AgSc5S8 in F-43m was studied in r²SCAN, where its ΔE(VB1–VB2) equals 0.00 eV.
C11H16O6 in P21, No. 4 was studied in r²SCAN+rVV10, where its ΔE(VB1–VB2) equals 0.03 eV.
Within r²SCAN+rVV10, CsKIn2I8 in R-3, No. 148 is found to have a ΔE(VB1–VB2) of 0.00 eV.
Cs5Br4Cl in Immm, No. 71 was studied in r²SCAN+rVV10, where its ΔE(VB1–VB2) equals 0.00 eV.
Within r²SCAN+rVV10, RbTlGeS3 in C2/m, No. 12 is found to have a ΔE(VB1–VB2) of 0.18 eV.
Within r²SCAN+rVV10, C13H15N3O2 in P21/m, No. 11 is found to have a ΔE(VB1–VB2) of 0.00 eV.
NaAgCdS2 in P3m1, No. 156 was studied in r²SCAN, where its ΔE(VB1–VB2) equals 0.00 eV.
Li2BaSiO4 (lithium barium orthosilicate) in P63cm, No. 185 was studied in r²SCAN, where its ΔE(VB1–VB2) equals 0.00 eV.
Within r²SCAN+rVV10, CsIn2Br3 in Pmc21, No. 26 is found to have a ΔE(VB1–VB2) of 0.13 eV.
SrZr(PO4)2 in C2/m, No. 12 was studied in r²SCAN, where its ΔE(VB1–VB2) equals 0.15 eV.
Within r²SCAN, SrSc2O4 in Pnma is found to have a ΔE(VB1–VB2) of 0.00 eV.
Within r²SCAN, YAc(BO3)2 in C2/c is found to have a ΔE(VB1–VB2) of 0.56 eV.
Ca3Al2N4 in Pnnm, No. 58 was studied in r²SCAN, where its ΔE(VB1–VB2) equals 0.00 eV.
Cs2SiH5F in I4mm, No. 107 was studied in r²SCAN, where its ΔE(VB1–VB2) equals 1.29 eV.
Within r²SCAN, Rb2MgHf2O6 in R-3, No. 148 is found to have a ΔE(VB1–VB2) of 0.00 eV.
lautarite Ca(IO3)2 in P21/c was studied in r²SCAN, where its ΔE(VB1–VB2) equals 0.00 eV.
TlInCl2 in P4mm, No. 99 was studied in r²SCAN+rVV10, where its ΔE(VB1–VB2) equals 1.15 eV.
Within r²SCAN+rVV10, TlCdI3 in Pnma is found to have a ΔE(VB1–VB2) of 0.00 eV.
Within r²SCAN, KZn4(PO4)3 in Pccn is found to have a ΔE(VB1–VB2) of 0.00 eV.
Within r²SCAN+rVV10, In4SnSe8 in R3m, No. 160 is found to have a ΔE(VB1–VB2) of 0.00 eV.
Within r²SCAN, YAgZnF6 in P-31c is found to have a ΔE(VB1–VB2) of 0.00 eV.
LaH2At in Pmmn was studied in r²SCAN, where its ΔE(VB1–VB2) equals 0.04 eV.
AgPbCuO4 in Imma, No. 74 was studied in r²SCAN, where its ΔE(VB1–VB2) equals 0.27 eV.
Na4WO5 in P-1, No. 2 was studied in r²SCAN, where its ΔE(VB1–VB2) equals 0.00 eV.